Calculated properties

orthorhombic C12H9InO6 [Pmc2_1] was studied in r2SCAN+rVV10 shifted to the HSE06 gap, where its onset of direct absorption at 1 per μm equals 3.22 eV, its calculated onset above band gap equals 0.02 eV, its onset of direct absorption at 10 per μm equals 3.99 eV, its direct absorption at 589 nm equals 0.00 per μm and its efficiency of an ideal solar cell 0.5 μm thick by direct absorption equals 2.6 %.
Within hybrid DFT (HSE06), hexagonal Sr3MgH8 [P6_3mc] is found to have a calculated band gap of 3.99 eV.
orthorhombic Ba2CaZn3 [Cmmm] was studied in DFT (r2SCAN), where its field gradient Vzz (Ca) equals 1.12 ×10²¹ V/m², its field gradient's asymmetry (Ca) equals 0.37, its quadrupole coupling size (Ca) equals 1.11 MHz and its highest NQR line (Ca) equals 0.234 MHz.
Within r2SCAN+U+rVV10, triclinic MgV6O5F19 [P1] is found to have a bulk over shear modulus of 1.49, a longitudinal sound speed of 4.46 km/s, a transverse sound speed of 2.65 km/s, a mean sound speed of 2.94 km/s, a Debye temperature of 382 K and a minimum lattice thermal conductivity of 1.0 W/(m K).
Within r2SCAN+U, tetragonal Ca2YbCu2O4Cl2 [I4/mmm] is found to have an energy of formation of -2.31 eV per atom.
Fe5Si3 [Pbam] was studied in DFT (r2SCAN), where its states at the Fermi level equals 0.52 per eV per atom.
orthorhombic CuMnAsS4 [Imma] was studied in DFT (r2SCAN), where its shear modulus equals 36.4 GPa, its Young's modulus equals 94.8 GPa, its Poisson ratio equals 0.30, its density equals 4.22 g/cm³, its hydrostatic bulk modulus equals 80.5 GPa and its universal anisotropy index equals 0.51.
monoclinic C6H8Cl2O4Pb2 [P2_1/c] was studied in r2SCAN+rVV10, where its energy above hull equals 83 meV/atom, its cohesive energy equals 4.59 eV/atom, its density equals 4.26 g/cm³ and its formation energy with spin-orbit coupling equals -0.690 eV/atom.